[r2SCAN meta-GGA] a-In-Zn-O (cation ratio In:Zn = 5:1), In atom (bonded to 6 O; 3.87 Å from the defect) at an O vacancy with one H 4.1 Å away (charge +1; as H on metal; the missing O was bonded to 4 In; the metals nearest to the vacant site are In at 2.2 Å, In at 2.3 Å, In at 2.5 Å, In at 2.7 Å and Zn at 2.9 Å) (remark: not checked against measurements; a learned potential made the glass; without the cell's charged background, about 0.2 eV higher per unit of positive charge; with the core hole its sign may differ): In 1s binding energy shift in the initial-state approximation, relative to the In mean in the pristine film = -0.06 eV, initial-state ΔBE(In 1s) vs. the same atom without the defect = -0.17 eV
[RPBE//rev-vdW-DF2] Al(CH3CH(CH2)CH3)3 adsorbed on Al-terminated RuAl(100) (remark: the same calculation in rev-vdW-DF2 missed its lab check): adsorbate binding energy (negative = attractive) = 0.21 eV
[HSE06 hybrid DFT] N on O's site in a stack of amorphous HfO2 and amorphous SiO2 between TiN(001) electrodes with 1.7 more O per nm², 7.2 Å from the electrode's outer plane at interface 1 (with the amorphous HfO2), in the amorphous HfO2, at a site bonded to 3 Hf, 8.6×10¹³ per cm² (remark: one site in one model): defect-to-electrode electron transfer (Bader charge analysis) = -0.52, nearest-neighbour distance of the N atom (N–Hf) = 1.970 angstrom, nitrogen Bader charge = -1.74 e
[PBE0-D3(BJ)//ωB97X-D3(BJ)] the gas-phase ligand exchange GaH(CH3)2 + BH3 → GaH2(CH3) + BH2CH3 (remark: not checked against measurements): enthalpy of reaction at 298 K = -26.5 kJ mol⁻¹